TiCrRb$_{2}$Cl$_{6}$ (C2/m) | r²SCAN+U+rVV10 | E$_{hull}$ (compound itself excluded from the hull) 4 meV atom⁻¹
Ag$_{2}$CsF$_{7}$ (C2/c) | r2SCAN | E$_{hull}$ (compound itself excluded from the hull) -5 meV atom⁻¹ | crystal binding energy relative to isolated atoms 2.89 eV atom⁻¹
Ir$_{11}$Ni$_{4}$Ti$_{2}$Hf$_{3}$ (P4/mmm) | r2SCAN | E$_{hull}$ (compound itself excluded from the hull) 5 meV atom⁻¹ | total density of states (TDOS) at E$_{F}$ 0.57 per eV per atom
Al$_{4}$GaCo$_{2}$ (Cmcm) | r2SCAN | E$_{hull}$ (compound itself excluded from the hull) 18 meV atom⁻¹ | crystal binding energy relative to isolated atoms 4.17 eV atom⁻¹ | total density of states (TDOS) at E$_{F}$ 0.13 per eV per atom